formula & space group & system & method & remark & result \\
\hline
α-quartz GeO2 & P3121 & Y on Ge's site, charge -1, atom: Ge with 4 O at 1.70 to 1.78 Å, 3.4 Å from the defect & HSE06 ΔSCF on r²SCAN geometries & such values missed their lab check & Ge 2p binding energy shift with respect to the pristine bulk -1.12 eV \\
fully strained Si$_{0.5}$Ge$_{0.5}$ epilayer on (001)-oriented silicon & - & Ge atom (bonded to 2 Si at 2.41 Å and 1 Ge at 2.58 Å; 2.1 Å from the defect's centre; 0.6 Å into the Si0.5Ge0.5 from the interface) at a Ge vacancy (charge 0; 2.1 Å into the Si0.5Ge0.5 from the interface) in a stack & HSE06 ΔSCF & atoms' shifts narrowly missed their lab check; one small model of the interface & Ge 2p XPS chemical shift relative to the average binding energy inside defect-free Si$_{0.5}$Ge$_{0.5}$ -0.10 eV \\